Calculated properties

Compound, Theory, Remark, Result
cubic YH2 (111) deposited on cubic Ni3Ge (111), r²SCAN+rVV10, -, work of separation 2.46 J/m²; shortest distance across 1.62 Å; contact potential -2.22 eV
Pnma GdScO3(100) on I-42d CuInS2(110), r²SCAN+rVV10, -, work of separation 1.14 J/m²; shortest distance across 2.06 Å; interface dipole -1.12 eV
cubic SrO (100) deposited on zinc-blende ZnTe (110), r²SCAN+rVV10, -, work of separation 0.418 J/m²; shortest distance across 1.91 Å; interface dipole -1.65 eV
bcc Na (110) deposited on hexagonal Dy (10-11), r²SCAN+rVV10, -, work of separation 1.01 J/m²; shortest distance across 3.49 Å; contact potential -0.365 eV
413 MAX phase AlTi4N3 (0001) deposited on fcc Au (111), r²SCAN+rVV10, -, work of separation 4.66 J/m²; shortest distance across 2.79 Å; contact potential -0.341 eV
Immm Nb3B4(001) on Fm-3m TaN(100), r²SCAN+rVV10, -, work of separation 3.00 J/m²; shortest distance across 2.22 Å; contact potential 0.769 eV
orthorhombic YF3 (010) deposited on cubic ZnS (110), r²SCAN+rVV10, -, work of separation 0.255 J/m²; shortest distance across 2.12 Å; interface dipole -0.149 eV
rhombohedral Ca2AsI (10-14) deposited on cubic SrTiO3 (100), r²SCAN+rVV10, -, work of separation 0.938 J/m²; shortest distance across 2.37 Å; interface dipole 0.0156 eV
cubic Ir (111) deposited on orthorhombic Ag2SiO3 (001), r²SCAN+rVV10, this method failed a lab check: work of separation, work of separation 2.02 J/m²
tetragonal MoO2 (101) deposited on orthorhombic NiFe2O4 (011) [spinel (111)], r²SCAN+rVV10, this method failed a lab check: work of separation, work of separation 3.05 J/m²
AuCu3-type TmIn3 (110) deposited on α-Pt2Si (112), r²SCAN+rVV10, -, work of separation 2.69 J/m²; shortest distance across 2.78 Å; contact potential -1.69 eV
F-43m VFeSb(110) on P42/mnm SnO2(100), r²SCAN+rVV10, -, work of separation 2.59 J/m²; shortest distance across 1.78 Å; interface dipole -1.55 eV
Fm-3m Cu(100) on P-421m AgYTe2(001), r²SCAN+rVV10, this method failed a lab check: work of separation, work of separation 1.32 J/m²
"cubic SrTiO3 (110) deposited on tetragonal Ga2AsP (100) [zincblende (110)], fit 4", r²SCAN+rVV10, -, work of separation 0.743 J/m²; shortest distance across 1.62 Å; interface dipole -0.274 eV
tetragonal Ba3In2O6 (001) deposited on tetragonal BaTe3 (001), r²SCAN+rVV10, -, work of separation 0.366 J/m²; shortest distance across 2.28 Å; interface dipole -1.52 eV
Cmcm AgCuS(100) on Cmcm La3TaO7(110), r²SCAN+rVV10, -, work of separation 1.03 J/m²; shortest distance across 1.86 Å; interface dipole 2.70 eV
δ-Ni2Si (101) deposited on tetragonal SrGa4 (101), r²SCAN+rVV10, -, work of separation 2.93 J/m²; shortest distance across 2.30 Å; contact potential 0.756 eV
Ir (111)/Sc2O3 (110), r²SCAN+rVV10, this method failed a lab check: a work of adhesion's change between two substrates, work of separation 1.54 J/m²; work of adhesion (at most twice the metal's surface energy) 1.54 J/m²; contact angle 118 degrees
δ-Ni2Si (100) deposited on fluorite CaF2 (111), r²SCAN+rVV10, this method failed a lab check: work of separation, work of separation 1.06 J/m²
Pm-3m TbMg(100) on Cmce Ga(001), r²SCAN+rVV10, -, work of separation 2.74 J/m²; shortest distance across 2.83 Å; contact potential -1.29 eV
cubic BaF2 (111) deposited on hexagonal Li3P (10-10), r²SCAN+rVV10, -, work of separation 0.760 J/m²; shortest distance across 1.77 Å; interface dipole -0.0726 eV
Ru(0001) on ThO2(110) (fluorite structure), r²SCAN+rVV10, this method failed a lab check: a work of adhesion's change between two substrates, work of separation 1.15 J/m²; work of adhesion (at most twice the metal's surface energy) 1.15 J/m²; contact angle 130 degrees
"pyrite-type RuSe2 (100) deposited on cubic CdS (110), fit 2", r²SCAN+rVV10, -, work of separation 0.751 J/m²; shortest distance across 2.52 Å; interface dipole -0.315 eV
cubic KCl (110) deposited on rhombohedral In5Cl9 (01-12), r²SCAN+rVV10, -, work of separation 0.279 J/m²; shortest distance across 2.78 Å; interface dipole -0.872 eV
orthorhombic SrRuO3 (010) deposited on L12 CuAu3 (100), r²SCAN+rVV10, -, work of separation 2.00 J/m²; shortest distance across 1.93 Å; contact potential -0.0399 eV
BL NiS, r²SCAN+rVV10, this method failed a lab check: work of separation, work of separation 0.448 J/m²
Pa-3 RuSe2(100) on Pm-3m CsBr(100), r²SCAN+rVV10, -, work of separation 0.636 J/m²; shortest distance across 2.66 Å; interface dipole 0.377 eV
cubic SrZrO3 (100) deposited on cubic BaSnO3 (100), r²SCAN+rVV10, -, work of separation 3.17 J/m²; shortest distance across 2.01 Å; interface dipole -0.971 eV
"MAX-phase V2GaC (0001) deposited on fcc Cu (111), fit 3", r²SCAN+rVV10, -, work of separation 4.27 J/m²; shortest distance across 2.40 Å; contact potential 0.0160 eV
"rhombohedral Sb (0001) deposited on fcc Cu (100), fit 3", r²SCAN+rVV10, -, work of separation 1.37 J/m²; shortest distance across 2.48 Å; contact potential -0.392 eV
Bi (0001)/Nb2O5 (111), r²SCAN+rVV10, this method failed a lab check: a work of adhesion's change between two substrates, work of separation 0.320 J/m²; work of adhesion (at most twice the metal's surface energy) 0.320 J/m²
fluorite-type NiSi2 (111) deposited on chalcopyrite-type CuPN2 (110), r²SCAN+rVV10, this method failed a lab check: work of separation, work of separation 2.10 J/m²